Simulation summary

DFT-LDA gives a two-dimensional structure of BN (P-6m2, hexagonal) (3L) an energy of cleavage of 0.16 J m-2. GGA-PBEsol predicts that CdMg2O8Zn5 (Pm, monoclinic) has an effective mass of electrons of 0.17 m0. GGA-PBE predicts that Cd4ClIP6 (C2, monoclinic) has an average volume per atom of 24.1 Å^3/atom. GGA-PBE predicts that Ni_Zn (site 2 of 4) in MgO3Zn2 (Cm, monoclinic) (on 1 of 12 sublattice sites) has a lattice parameter along the a axis of 11.91 Å, a lattice parameter b of 3.286 Å, a unit cell dimension c of 7.737 Å, an average of the 4 shortest interatomic distances from the doping site of 1.997 Å and a relative change in volume per atom of -0.117 %. GGA-PBE gives ilmenite-type LiNbO3 (R-3, rhombohedral) a c44 of 16.32 GPa. PBE+D3(BJ) gives WMo2ReSe8 (Imm2) an average DOS within approximately ±0.4 eV of the Fermi level of 0.216 states/eV per atom. GGA-PBEsol gives La4ScAlLu2O12 (Cm) an effective mass of electrons of 2.40 m0. GGA-PBEsol predicts that CeHfO4 (P4/mmm, tetragonal) has an average volume per atom of 11.9 Å^3/atom. GGA-PBEsol predicts that Br_Se (3-fold site) in Ir3Se4Te4 (P-1, triclinic) (on 1 of 12 sublattice sites) has an average DOS within approximately ±0.4 eV of the Fermi level of 0.369 states/eV per atom. rVV10 predicts that a neutral H interstitial in Hf3ZrS8 (P-3m1) (36-atom cell) has a maximum host-atom displacement of 0.130 Å. DFT-LDA predicts that O_i⁰ in MoS2Se2Ti (P-6m2, hexagonal) (24-site supercell) (remark: doubtful: the average over energy may be far from the value at the Fermi level itself, and can even change the other way) has an average DOS within approximately ±0.4 eV of the Fermi level of 0.268 states/eV per atom. vdW-DF gives KLaO6Sn2 (P4/mmm, tetragonal) a calculated band gap of 1.01 eV. GGA-PBE predicts that the TiW(001) surface (P2_1/m, monoclinic) (5.1 Å thick layer) has an average DOS within approximately ±0.2 eV of the Fermi level of 1.928 states/eV per atom. GGA-PBE predicts that NbO4Y (P2_1, monoclinic) has a minimum distance between any two atoms of 1.888 Å. GGA-PBEsol gives AgGaSeTe (P3m1, trigonal) an average volume per atom of 21.9 Å^3/atom. PBE+D3(BJ) predicts that a two-dimensional structure of HfS4Sn (C2/m, monoclinic) (1L) has an average nearest-neighbor distance ⟨dNN⟩ of 2.554 Å, a thickness d from the bottommost to the topmost atom of 2.944 Å, a lattice parameter along the a axis of 3.630 Å and a lattice parameter b of 6.365 Å.